First-principles data

orthorhombic Al6CuTi2Pt3 [Cmmm]; PET-OMat-S (machine-learned potential); compression modulus: 144 GPa
RePt5 [P-62m]; r2SCAN; volume per atom: 15.2 Å3/atom
Y8ON [C2]; revTPSS; density of states within about 0.2 eV of the Fermi energy: 1.346 states/eV per atom
rhombohedral TiMnCl6 [R-3]; optB86b-vdW+SOC; maximum local spin moment: 4.353 μB; magnitude of the largest atomic orbital magnetic moment: 0.004 μB